Calculated properties

surface reaction SiClF* → SiF* + Cl* over ZrSi2(021), Si-terminated, axes c < a < b / harmonic transition-state theory on r2SCAN+rVV10//rev-vdW-DF2 (remark: the same calculation in rev-vdW-DF2 missed its lab check on barriers; the barrier may be too low, as DFT didn't follow the whole path; the saddle is mainly another motion than the bond's breaking) / decadic logarithm of the forward rate coefficient in s⁻¹ at 200 °C 8.3 / decadic logarithm of the forward rate coefficient in s⁻¹ at 300 °C 9.0 / decadic logarithm of the forward rate coefficient in s⁻¹ at 400 °C 9.5 / 300 °C reverse rate constant per site at unit coverages, log10(k/s⁻¹) 2.6
H atom transfer from adsorbed AlHCl to the Al-terminated NiAl(100) surface, leaving AlCl* / harmonic transition-state theory on optB88-vdW//rev-vdW-DF2 (remark: the same calculation in rev-vdW-DF2 missed its lab check on barriers) / decadic logarithm of the forward rate coefficient in s⁻¹ at 200 °C 9.7 / decadic logarithm of the forward rate coefficient in s⁻¹ at 300 °C 10.3 / decadic logarithm of the forward rate coefficient in s⁻¹ at 400 °C 10.7 / 300 °C reverse rate constant per site at unit coverages, log10(k/s⁻¹) 7.2
the reaction CHCHCCCHCHCC* → CCHCCCHCHCC* + H* on Rh(100) / harmonic transition-state theory on r2SCAN+rVV10//rev-vdW-DF2 (remark: the same calculation in rev-vdW-DF2 missed its lab check on barriers) / decadic logarithm of the forward rate coefficient in s⁻¹ at 200 °C 7.3 / decadic logarithm of the forward rate coefficient in s⁻¹ at 300 °C 8.4 / decadic logarithm of the forward rate coefficient in s⁻¹ at 400 °C 9.1 / 300 °C reverse rate constant per site at unit coverages, log10(k/s⁻¹) 7.1
decomposition of *Ru(CH2CHCHCH2)(CO)3 to *Ru(CO)3 and *CH2CHCHCH2 on NH-modified Ru(0001) (NH coverage 7.5 nm⁻²), periodic surface cell of 1.59 square nanometres / harmonic transition-state theory on RPBE//rev-vdW-DF2 (remark: a ligand is bound by another atom than usual; the layer has a lower arrangement that the search missed; no saddle, and the path may rise further; may be too fast, as any rise to the separated fragments isn't counted; the reactant is unbound in this method, so this means little) / decadic logarithm of the forward rate coefficient in s⁻¹ at 200 °C 10.4 / decadic logarithm of the forward rate coefficient in s⁻¹ at 300 °C 11.3 / decadic logarithm of the forward rate coefficient in s⁻¹ at 400 °C 11.9
reaction Cu(Me-amd)* + H* → Cu* + HMe-amd* on Al/Cu-terminated θ-CuAl2(101), HMe-amd: N,N'-dimethylacetamidine, Me-amd: N,N'-dimethylacetamidinate / harmonic transition-state theory on r2SCAN+rVV10//rev-vdW-DF2 (remark: the same calculation in rev-vdW-DF2 missed its lab check on barriers) / base-10 logarithm of the per-site forward rate constant in s⁻¹ at 200 °C and unit coverages -2.3 / base-10 logarithm of the per-site forward rate constant in s⁻¹ at 300 °C and unit coverages 0.4 / base-10 logarithm of the per-site forward rate constant in s⁻¹ at 400 °C and unit coverages 2.3 / 300 °C reverse rate constant per site at unit coverages, log10(k/s⁻¹) 7.1
the reaction Zr(CH3O)(MeCp)2(CH3)* → Zr(CH3O)(MeCp)2* + CH3* on Al-terminated D023-ZrAl3(110) / harmonic transition-state theory on rev-vdW-DF2 (remark: this method missed its lab check on barriers) / decadic logarithm of the forward rate coefficient in s⁻¹ at 200 °C 8.7 / decadic logarithm of the forward rate coefficient in s⁻¹ at 300 °C 9.4 / decadic logarithm of the forward rate coefficient in s⁻¹ at 400 °C 10.0 / 300 °C reverse rate constant per site at unit coverages, log10(k/s⁻¹) 1.5 / log10 of the reactive sticking coefficient at 300 °C -0.2
surface reaction SiIOCH3(a) → SiOCH3(a) + I(a) on the Si termination of HfSi(210) (unit cell axes b < c < a) / harmonic transition-state theory on optB88-vdW//rev-vdW-DF2 (remark: the same calculation in rev-vdW-DF2 missed its lab check on barriers) / decadic logarithm of the forward rate coefficient in s⁻¹ at 200 °C 12.1 / decadic logarithm of the forward rate coefficient in s⁻¹ at 300 °C 12.2 / decadic logarithm of the forward rate coefficient in s⁻¹ at 400 °C 12.3 / 300 °C reverse rate constant per site at unit coverages, log10(k/s⁻¹) 11.6
TaBr5* + H* → TaBr4* + HBr* on Al-terminated Al3Ta(110) with a H precoverage of 17.2 per nm², periodic surface cell of 1.4 square nanometres / harmonic transition-state theory on rev-vdW-DF2 (remark: this method missed its lab check on clean surfaces' barriers; the surface itself rearranges; the layer rearranges into a higher form than its reference, and a lower one may exist; it may split as it lands; the barrier may be too high, as the path starts above the reactants' lowest state; close to its periodic image, so may depend on the cell's size; the search may have missed a lower arrangement of the layer; may include a further rebuilding of the surface; the path's real top is probably higher; only an estimate, as no saddle converged; may be too fast, as any rise to the separated fragments isn't counted) / base-10 logarithm of the per-site forward rate constant in s⁻¹ at 200 °C and unit coverages -23.3 / base-10 logarithm of the per-site forward rate constant in s⁻¹ at 300 °C and unit coverages -16.9 / base-10 logarithm of the per-site forward rate constant in s⁻¹ at 400 °C and unit coverages -12.4
elementary step Mo(acac)2* → Mo(CH3C(O)CHC(CH2)O)(acac)* + H* over Mo(111), acac: acetylacetonate / harmonic transition-state theory on RPBE//rev-vdW-DF2 / decadic logarithm of the forward rate coefficient in s⁻¹ at 200 °C 8.9 / decadic logarithm of the forward rate coefficient in s⁻¹ at 300 °C 9.7 / decadic logarithm of the forward rate coefficient in s⁻¹ at 400 °C 10.3 / 300 °C reverse rate constant per site at unit coverages, log10(k/s⁻¹) 7.1
dissociation of WOCl4* into WCl4* and O* on the Si-terminated (112) surface of tetragonal WSi2 precovered with 12.1 O atoms/nm², periodic surface cell of 1.24 square nanometres / harmonic transition-state theory on r2SCAN+rVV10//rev-vdW-DF2 (remark: the same calculation in rev-vdW-DF2 missed its lab check on clean surfaces' barriers; the surface itself rearranges; it may split as it lands; the barrier may be far too high, as the path may not begin at the reactant's lowest pose; the layer rearranges into a higher form than its reference, and a lower one may exist; may include a further rebuilding of the surface; may be too fast, as any rise to the separated fragments isn't counted) / decadic logarithm of the forward rate coefficient in s⁻¹ at 200 °C -7.8 / decadic logarithm of the forward rate coefficient in s⁻¹ at 300 °C -4.4 / decadic logarithm of the forward rate coefficient in s⁻¹ at 400 °C -2.1
bond scission step AlI3* → AlI2* + I* on the Al/Sc-terminated (111) facet of Al3Sc at an initial coverage of 7.7 Br* per nm², periodic surface cell of 1.16 square nanometres / harmonic transition-state theory on r2SCAN+rVV10//rev-vdW-DF2 (remark: the same calculation in rev-vdW-DF2 missed its lab check on clean surfaces' barriers; may be too fast, as any rise to the separated fragments isn't counted) / decadic logarithm of the forward rate coefficient in s⁻¹ at 200 °C -6.2 / decadic logarithm of the forward rate coefficient in s⁻¹ at 300 °C -2.9 / decadic logarithm of the forward rate coefficient in s⁻¹ at 400 °C -0.6 / log10 of the probability of reaction per impinging gas molecule at 300 °C, provided the layer does not block it -14.0
reaction HCl* → Cl* + H* on Ni-terminated δ-Ni2Si(100) (axes b < a < c) precovered with 5.7 Cl per nm², periodic surface cell of 1.05 square nanometres / harmonic transition-state theory on rev-vdW-DF2 (remark: this method missed its lab check on clean surfaces' barriers; an adsorbed state may be short-lived) / decadic logarithm of the forward rate coefficient in s⁻¹ at 200 °C 10.4 / decadic logarithm of the forward rate coefficient in s⁻¹ at 300 °C 11.0 / decadic logarithm of the forward rate coefficient in s⁻¹ at 400 °C 11.4
SiH3N(CH3)2* → SiH2N(CH3)2* + H* on the Si-terminated CoSi2(111) surface with 1.3 iPr-amd/nm² preadsorbed, 1.49 nm² cell, iPr-amd: N,N'-diisopropylacetamidinate / harmonic transition-state theory on r2SCAN+rVV10//rev-vdW-DF2 (remark: the same calculation in rev-vdW-DF2 missed its lab check on clean surfaces' barriers; it may split as it lands; may be too fast, as any rise to the separated fragments isn't counted) / decadic logarithm of the forward rate coefficient in s⁻¹ at 200 °C 8.4 / decadic logarithm of the forward rate coefficient in s⁻¹ at 300 °C 9.1 / decadic logarithm of the forward rate coefficient in s⁻¹ at 400 °C 9.6
reaction Ir(EtCp)(chd)* + O* → Ir(chd)* + cyclo[C(CH2CH3)(O)CHCHCHCH]* on Ir(211) precovered with 7.7 O per nm², 1.82 nm² cell, chd: 1,3-cyclohexadiene / harmonic transition-state theory on rev-vdW-DF2 (remark: this method missed its lab check on clean surfaces' barriers; an adsorbate's ring lies on the surface, and has nearly left its metal; the path may rise further; only an estimate, as no saddle converged; may be too fast, as any rise to the separated fragments isn't counted) / base-10 logarithm of the per-site forward rate constant in s⁻¹ at 200 °C and unit coverages -13.5 / base-10 logarithm of the per-site forward rate constant in s⁻¹ at 300 °C and unit coverages -8.5 / base-10 logarithm of the per-site forward rate constant in s⁻¹ at 400 °C and unit coverages -5.0
reaction Ru(tmm)(CO)3* → Ru(CH2C(CH)CH2)(CO)3* + H* on Al-terminated RuAl(100) precovered with 22.3 Ru per nm², 1.61 nm² cell, tmm: trimethylenemethane / harmonic transition-state theory on optB88-vdW//rev-vdW-DF2 (remark: the same calculation in rev-vdW-DF2 missed its lab check on clean surfaces' barriers; an adsorbed state may be short-lived; it may split as it lands; the program warned about an electronic state; the search may have missed a lower arrangement of the layer; may be too fast, as any rise to the separated fragments isn't counted) / decadic logarithm of the forward rate coefficient in s⁻¹ at 200 °C 8.1 / decadic logarithm of the forward rate coefficient in s⁻¹ at 300 °C 9.0 / decadic logarithm of the forward rate coefficient in s⁻¹ at 400 °C 9.6
reaction RhF6* → RhF5* + F* on Si-terminated MnP-type RhSi(011) (axes b < a < c) precovered with 10.1 F per nm², periodic surface cell of 1.58 square nanometres / harmonic transition-state theory on RPBE//rev-vdW-DF2 (remark: the surface itself rearranges; it may split as it lands; the layer has a lower arrangement that the search missed; the saddle has no imaginary mode on a rigid slab; a structure isn't fully relaxed; the layer rearranges into a higher form than its reference, and a lower one may exist; may include a further rebuilding of the surface; may be too fast, as any rise to the separated fragments isn't counted) / decadic logarithm of the forward rate coefficient in s⁻¹ at 200 °C 10.1 / decadic logarithm of the forward rate coefficient in s⁻¹ at 300 °C 10.7 / decadic logarithm of the forward rate coefficient in s⁻¹ at 400 °C 11.1